First-principles data

F-43m SiGe host with sulfur incorporated at 1.56% of the germanium lattice positions (3.7×10²⁰ cm⁻³), ordered alloy, periodic dopants (q = 0, site sym. -43m), undoped r2SCAN cell, w/o SOC
functional: r2SCAN
remark: not checked against measurements; another form is close in energy, and other methods may prefer it; its carriers are neither clearly free nor bound
computed gap between occupied and unoccupied bands of the doped supercell at the sampled k-points: 0.008 eV

AlN (P63mc) with C on 6.25% of the Al sites (3.0×10²¹ cm⁻³), periodic array of neutral dopants, at the undoped r2SCAN lattice, site symmetry m, no spin-orbit coupling
functional: r2SCAN
remark: not checked against measurements; other states lie between the host-like edges
computed gap between occupied and unoccupied bands of the doped supercell at the sampled k-points: 1.624 eV

AlP (F-43m) with O on 3.12% of the P sites (7.6×10²⁰ cm⁻³), periodic array of neutral dopants, at the undoped r2SCAN lattice, site symmetry 3m, no spin-orbit coupling
functional: LAK on r2SCAN geometries
remark: not checked against measurements; other states lie between the host-like edges
computed gap between occupied and unoccupied bands of the doped supercell at the sampled k-points: 0.633 eV